[HSE06 hybrid DFT] BaGe7P12 (02-21) (R-3), P-terminated, with P beneath, from the bulk band edges: IP = 5.27 eV
[r2SCAN+rVV10] lanthanum diselenide (100) (P21/c), Se-terminated, with La beneath, from the bulk band edges: IP = 5.27 eV
[r2SCAN meta-GGA] MgSiP2 (Pna21), (010) surface, ending in P over MgSi, from the bulk band edges: IP = 5.57 eV
[HSE06 hybrid DFT] Sr2HoRuO6 (P21/c), (10-1) surface, ending in O over O and O, from the bulk band edges (remark: 4f levels left out): IP = 6.38 eV
[HSE06 hybrid DFT] BaSi2O2N2 (110) (Pbcn), SiN-terminated, with O beneath, from the bulk band edges: IP = 5.83 eV
[HSE06 hybrid DFT] CsNiI3 (P63/mmc), (10-11) surface, ending in Cs (out of CsI) over 2 I, Ni, 2 I, CsI and Ni, from the bulk band edges: IP = 5.18 eV
[HSE06 hybrid DFT] ordered Ba0.75Sr0.25S (001) (P4/mmm), BaS-terminated, with BaS and BaS beneath, from the bulk band edges: IP = 4.87 eV
[r2SCAN meta-GGA] Ba4Ga2O7 (P21/c), (010) surface, ending in Ba over Ba2O, from the bulk band edges: IP = 3.90 eV
[HSE06 hybrid DFT] FeP3O11 (010) (C2/c), terminated by O (out of PO3), with 2 O, 2 O (out of PO3), 2 P, half a plane of O, 2 O, PO (out of PO3), 2 O, 2 Fe, 2 O, 2 O, PO2 (out of PO3) and 2 P beneath, from the bulk band edges: IP = 11.06 eV
[r2SCAN meta-GGA] InLa3S6 (010) (P21212), terminated by half a plane of In, with S beneath, from the bulk band edges: IP = 6.28 eV
[r2SCAN+rVV10] BeCd3Te4 (210) (P-43m), terminated by half a plane of Cd, with Te, Cd (out of CdBe) and Te beneath, from the bulk band edges: IP = 5.14 eV
[HSE06 hybrid DFT] TlKBr4 (001) (Pnna), terminated by 2 Br, with TlBr2 beneath, from the bulk band edges: IP = 7.81 eV
[HSE06 hybrid DFT] BiCr3(BO3)4 (R32), (11-23) surface, ending in 2 O over half a plane of O, B (out of BO) and 2 Cr, from the bulk band edges: IP = 6.89 eV
[HSE06 hybrid DFT] ordered Sr0.5Ca0.5O (001) (I41/amd), O-terminated, with SrCa beneath, from the bulk band edges: IP = 4.66 eV
[r2SCAN meta-GGA] ZnBeSe2 (Pmc21), (010) surface, ending in ZnSe over Be, from the bulk band edges: IP = 5.84 eV
[r2SCAN meta-GGA] CsHSi2O5 (010) (Pnma), terminated by half a plane of O, with half a plane of H, half a plane of O, Si, CsO, Si, 2 O, H, 2 O and Si beneath, from the bulk band edges: IP = 6.79 eV
[r2SCAN meta-GGA] CuAg2PSe4 (110) (I-4), Se-terminated, with AgCu beneath, from the bulk band edges: IP = 6.01 eV
[r2SCAN meta-GGA] magnesium bismuthate (110) (P42/mnm), terminated by 3 O, with Bi4Mg2O6 beneath, from the bulk band edges: IP = 7.91 eV
[HSE06 hybrid DFT] PdCuBiS3 (010) (P212121), PdCuBiS3-terminated, with PdCuBiS3, pattern: 1 of 2 that end so beneath, from the bulk band edges: IP = 5.81 eV
[HSE06 hybrid DFT] La4O4Se3 (010) (Amm2), terminated by 2 Se (out of La4O4Se3), with La4O4Se2 (out of La4O4Se3) and La4O4Se3 beneath, from the bulk band edges: IP = 5.76 eV
[HSE06 hybrid DFT] cesium fluorosulfate (100) (P21/c), F-terminated, with O beneath, from the bulk band edges: IP = 8.16 eV
[r2SCAN+rVV10] ordered SrTe0.75Se0.25 (121) (P2/c), Sr4Te3Se-terminated, with Sr4Te3Se beneath, from the bulk band edges: IP = 4.65 eV
[r2SCAN meta-GGA] nowackiite (Zn3Cu6As4S12), (10-11) surface plane, S-terminated, with Cu and Zn beneath, from the bulk band edges: IP = 5.90 eV
[r2SCAN meta-GGA] ordered Mg0.5Zn0.5O (101) (I-42d), terminated by half a plane of O, with Mg, O and Zn beneath, from the bulk band edges: IP = 6.19 eV
[r2SCAN+rVV10] BaGeS3 (P21/c), (10-1) surface, ending in BaS over S, from the bulk band edges: IP = 5.17 eV
[r2SCAN meta-GGA] Tb3WO9B (11-20) (P63), Tb-terminated, with TbO2 beneath, from the bulk band edges (remark: 4f levels left out): IP = 5.81 eV
[HSE06 hybrid DFT] Nb13CuO33 (001) (C2/m), terminated by half a plane of NbO, with O beneath, from the bulk band edges: IP = 7.45 eV
[HSE06 hybrid DFT] C22H34Co2N2O20 (10-1) (P-1), CoO2-terminated, with H beneath, from the bulk band edges: IP = 6.74 eV
[r2SCAN+U] MnNaCs2F6 (11-1) (C2/m), Cs-terminated, with F beneath, from the bulk band edges: IP = 4.68 eV
[HSE06 hybrid DFT] orthorhombic Bi2Se3 (Pnma), (101) surface, ending in Se over Se, from the bulk band edges: IP = 6.15 eV
[HSE06 hybrid DFT] hexagonal LaBr3 (P63/m), (21-30) surface, ending in 2 Br over Br and La, from the bulk band edges: IP = 7.89 eV
[r2SCAN meta-GGA] ZnCu2SiSe2S2 (001) (C2), terminated by half a plane of Zn, with Se beneath, from the bulk band edges: IP = 5.13 eV